FeMoTa<sub>4</sub>(001) slab [P4/mmm], outermost layer a half-occupied layer of Fe, subsurface Ta by r2SCAN meta-GGA → mean of the two principal surface stresses (tension positive) 1.1 N/m
V<sub>3</sub>SrO<sub>8</sub>(001) slab [C2/m], outermost layer a half-occupied layer of Sr, subsurface O by r²SCAN+U → mean of the two principal surface stresses (tension positive) -0.1 N/m
Ru<sub>2</sub>CaAs<sub>2</sub>(001) slab [I4/mmm], outermost layer a half-occupied layer of Ca, subsurface As by r2SCAN meta-GGA → mean of the two principal surface stresses (tension positive) 1.3 N/m
Al<sub>13</sub>Mn<sub>2</sub>(010) slab [P-1], outermost layer Al, subsurface MnAl<sub>2</sub> by r2SCAN meta-GGA → mean of the two principal surface stresses (tension positive) 1.0 N/m
SnCoF<sub>6</sub>(0001) slab [R-3], outermost layer a half-occupied layer of Co, subsurface 3 F by r²SCAN+U → mean of the two principal surface stresses (tension positive) 0.1 N/m
MnIr2Te6 [C2/m], (001) surface, ending in half a plane of Mn over Te by r2SCAN meta-GGA → mean of the two principal surface stresses (tension positive) 0.1 N/m
safflorite (CoAs<sub>2</sub>) [Pnnm], (001) face, outermost layer a half-occupied layer of CoAs<sub>2</sub>, subsurface CoAs<sub>2</sub> by r2SCAN meta-GGA → mean of the two principal surface stresses (tension positive) -0.2 N/m
Ga<sub>2</sub>Nd(10-10) slab [P6/mmm], outermost layer Ga, subsurface Nd by r2SCAN meta-GGA → mean of the two principal surface stresses (tension positive) 2.2 N/m
Co13Ir2 [P-1], (1-21) surface, ending in Co13Ir2 over Co13Ir2 by r2SCAN meta-GGA → mean of the two principal surface stresses (tension positive) 3.3 N/m
Y2RuPt [P4/mmm], (100) surface, ending in half a plane of RuPt over 2 Y by r2SCAN meta-GGA → mean of the two principal surface stresses (tension positive) 0.6 N/m
SrP<sub>2</sub>(11-1) slab [P2<sub>1</sub>/c], outermost layer P, subsurface P, Sr and P by r2SCAN meta-GGA → mean of the two principal surface stresses (tension positive) 0.7 N/m
CrTlTe<sub>2</sub>(10-11) slab [P-3m1], outermost layer a half-occupied layer of Tl, subsurface Te by r²SCAN+rVV10 → mean of the two principal surface stresses (tension positive) 0.9 N/m